Simulation summary

Calculations on MgZrN2 (space group R-3m) with PBEsol yield a volume per atom of 11 Å³/atom.
Calculations on LiSn (space group P2/m) with r2SCAN yield a shear modulus μ of 22 GPa and a Young's modulus E of 55 GPa.
With HSE06, we obtain for Ruddlesden-Popper Sr2HfO4 (remark: without LO-TO splitting) an ω_max(Γ) of 613 cm^-1.
With r2SCAN, we obtain for MgZn5O6 (space group P31m) a mass density of 5.24 g/cm3, an E_compound − E_competing phases of 16 meV atom⁻¹ and an atomisation energy per atom of 4.02 eV per atom.
Calculations on RuIrBe2 (space group Fm-3m) with PBE yield a mass density of 11.89 g/cm3, an E_compound − E_competing phases of 31 meV atom⁻¹, an atomisation energy per atom of 5.75 eV per atom and a D(E_F) of 0.76 per eV per atom.
With r2SCAN, we obtain for Fe2TiSi (space group P4/mmm) a net magnetic moment μ of 0.0 Bohr magnetons per atom.
Calculations on SrAu2Al (space group P63/mmc) with r²SCAN+rVV10 yield a volume per atom of 23 Å³/atom.
Calculations on CaMgPb (space group P4/nmm) with PBE yield a net magnetic moment μ of 0.0 Bohr magnetons per atom.
With r²SCAN, of the electrons alone, at long wavelengths, we obtain for silver hexacyanoiridate(III) (space group Im-3m) a refractive index n of 1.433 and a n_max − n_min of 0.000.
Calculations on KTa2S4 (space group P2/m) with r²SCAN+rVV10 yield a minimum ħω_p over polarizations of 0.85 eV, a solar absorption efficiency of a flat surface of 56 %, a Q_LSP (−ε′/ε″) at 633 nm of 0.21 and a reflectance (633 nm) of 44 %.
Calculations on LiSbS2 (space group R-3) with r2SCAN yield a formation energy from the elements of -0.8 eV per atom.
Calculations on RaBa3N (space group P63/mmc) with r2SCAN yield a mass density of 4.02 g/cm3 and an atomisation energy per atom of 2.77 eV per atom.
Calculations on PaIrGa2 (space group Cmcm) with PBEsol, from the Fermi surface yield an average plasma frequency of 1.60 eV.
Calculations on LiLa2HO3 (space group Immm) with r²SCAN+rVV10 yield a volume per atom of 12 Å³/atom.
With r²SCAN+rVV10, averaged at 300 K, we obtain for silver(I) selenite (space group P31m) an average hole effective mass of 1.36 m₀.
Calculations on Ho3ScO6 (space group R-3) with r2SCAN yield a volume per atom of 14 Å³/atom.
Calculations on YThSb2Te2 (space group P4mm) with r²SCAN+rVV10, for the best-conducting or the mean polarisation yield a lowest plasmon energy ħω_p (highest-conductivity or averaged polarization) of 15.72 eV.
Calculations on GeCN2 (space group P2/c) with r²SCAN with independent particles and HSE06's gap, where absorption reaches 1 per μm (remark: by direct transitions alone, 0.36 eV above the indirect gap) yield a photon energy at which the absorption coefficient reaches 1 μm⁻¹ of 2.97 eV.
With r²SCAN+rVV10, we obtain for RbPb2SbTe (space group R3m) a net magnetic moment μ of 0.0 Bohr magnetons per atom.
With HSE06, we obtain for LiMgGaTeO6 (space group R3) a calculated direct gap E_g^dir of 4.37 eV and a mass density of 5.38 g/cm3.
With phonons alone in r²SCAN, at 300 K, we obtain for Li2PtH2 (space group I4/mmm) a mean free path of conduction electrons at room temperature with the r2SCAN meta-GGA of 35.3 nm.
With HSE06, we obtain for copper monoiodide (space group P3m1) a calculated direct gap E_g^dir of 2.96 eV. As measured, CuI (F-43m) has a band gap of 2.95 eV (298 K).
Calculations on Pa2Pd3Ge4 (space group P-1) with r2SCAN yield a mass density of 10.44 g/cm3, an E_compound − E_competing phases of 46 meV atom⁻¹, an atomisation energy per atom of 5.07 eV per atom and a D(E_F) of 0.57 per eV per atom.
With Boltzmann equation in r²SCAN, we obtain for wolframite-type magnesium wolframate a coherence fraction κ_C/(κ_P + κ_C) at room temperature from r2SCAN BTE calculations of 5 %, a κ_l,avg at room temperature (r²SCAN) of 7.5 W/m·K, a ratio of maximum to minimum directional lattice thermal conductivity at room temperature from the Boltzmann transport equation with the r2SCAN functional of 1.94, a smallest eigenvalue of the κ_L tensor at room temperature (r2SCAN-BTE) of 5.30 W/m·K and a mean ratio of phonon line width to phonon frequency at room temperature (DFT-BTE, r2SCAN) of 1.6 %.